DFT results

| crystal | symmetry | case | method | minimum distance between the two silver atoms [angstrom] |
|---|---|---|---|---|
| Cd3Ag2Hg10Te15 | P1, #1 | pair in the far arrangement | r2SCAN meta-GGA | 7.983 |